DFT results

compound; symmetry; theory; result
GaPt₁₂Zr₃; P4/mmm; r2SCAN; "Zr 4d PDOS at EF (states/eV/Zr atom) 0.067; Pt 5d PDOS at EF (states/eV/Pt atom) 0.34; Ga 4s PDOS at EF (states/eV/Ga atom) 0.014; Ga 4p PDOS at EF (states/eV/Ga atom) 0.057"
Ta₂KTe₄; C2/m; r2SCAN+rVV10; "Ta 5d PDOS at EF (states/eV/Ta atom) 1.03; Te 5s PDOS at EF (states/eV/Te atom) 0.006; Te 5p PDOS at EF (states/eV/Te atom) 0.28"
InSc₅Ge₂; I4/mcm; r2SCAN; "Sc 3d PDOS at EF (states/eV/Sc atom) 0.61; In 5s PDOS at EF (states/eV/In atom) 0.002; In 5p PDOS at EF (states/eV/In atom) 0.15; Ge 4s PDOS at EF (states/eV/Ge atom) 0.013; Ge 4p PDOS at EF (states/eV/Ge atom) 0.12"
β-ZrSi; Cmcm; r2SCAN; "Zr 4d PDOS at EF (states/eV/Zr atom) 0.39; Si 3p PDOS at EF (states/eV/Si atom) 0.058"